First-principles data

| Formula | Case | Functional | Remark | Result |
|---|---|---|---|---|
| Mo(C₂H₅)F₃* → MoF₃* + C₂H₅* on Mo(110) | - | RPBE//rev-vdW-DF2 | this method puts whole depositions too far uphill | ΔE_rxn (species adsorbed separately) -0.35 eV |
| Si(001) 2x1 (rest of the surface covered with Cl) | reaction GeH2(g) → GeH2* (addition to dangling bonds; the Ge atom bridges the two sites) at the two atoms of one dimer (bare Si and bare Si), in-plane supercell area of 2.36 nm² | HSE06-D3(BJ)//r²SCAN+rVV10 with a ωB97M-V cluster correction | not checked against measurements | relative energy of the product (non-interacting reactants taken as zero) -3.05 eV |
| reaction CH₃NC(CH₃)NC* + O* → CH₂NC(CH₃)NC* + OH* on the Rh(111) surface | - | RPBE//rev-vdW-DF2 | not checked against measurements | ΔE_rxn (species adsorbed separately) 0.28 eV |
| bare Co(0001) | reaction HfCl4 → HfCl3* + Cl* at a full inhibitor layer of (dimethylamino)trimethylsilane (bound by SiMe3(NMe2) → SiC5H14N* + ½ H2; 2.0 per nm²), less one molecule per cell,, 1.47 nm² cell | r²SCAN+rVV10 | not checked against measurements | reaction energy to the adsorbed products, relative to the separated reactants -2.40 eV |
| amorphous HfO₂ surface with an OH density of 6.7 nm⁻² | reaction O-H* + HfI4 → O-HfI3* + HI at a full inhibitor layer of ethanol (bound by EtOH + OH* → C2H5O* + H2O; 5.9 per nm²), less one molecule per cell,, A = 1.19 nm² per cell | rev-vdW-DF2//r²SCAN+rVV10 | not checked against measurements; one patch of a glass that a learned potential made | overall energy change of reaction from isolated reactants to isolated products 0.72 eV |
| amorphous SiO₂ surface with an OH density of 4.1 nm⁻² | reaction O-[C3H9Si]* + MoOF4 → O-MoOF3* + [C3H9Si]F at a full inhibitor layer of (dimethylamino)trimethylsilane (bound by SiMe3(NMe2) + H* → SiC3H9* + C2H7N; 2.8 per nm²), A = 1.45 nm² per cell | rev-vdW-DF2//r²SCAN+rVV10 | not checked against measurements; one patch of a glass that a learned potential made; the slab has a lower form | reaction energy to the adsorbed products, relative to the separated reactants -0.65 eV |
| bare Ru(0001) | reaction Ta(NMe2)5 → Ta(NMe2)4* + NMe2* (Ta(NMe2)5 = pentakis(dimethylamido)tantalum) at a full inhibitor layer of bis(dimethylamino)dimethylsilane (bound by SiMe2(NMe2)2 → SiC6H17N2* + ½ H2; 1.9 per nm²), less one molecule per cell,, 1.57 nm² cell | rev-vdW-DF2//r²SCAN+rVV10 | not checked against measurements; the inhibitors move aside, over an unknown barrier | reaction energy to the adsorbed products, relative to the separated reactants -0.86 eV |
| MoNCl₃* → MoNCl₂* + Cl* on the Mo/N-terminated β-Mo₂N(001) surface | - | rev-vdW-DF2 | this method puts whole depositions too far uphill | ΔE_rxn (species adsorbed separately) 0.15 eV |